Calculations on the point defect Se_N (site 3 of 5) in Ga₆N₅P in Cm, #8 (on 1 of 10 sublattice sites) with PBEsol yield a theoretical HOMO-LUMO gap of 0.000 eV.
Calculations on the point defect V_Si⁰ (site 5 of 8) in SnGe₃Si₈ in P3m1, #156 (vs. pure elements, 36 atoms/cell) with optB88-vdW (remark: doubtful: it includes the strain energy of another functional's geometry) yield an E_form of 1.94 eV.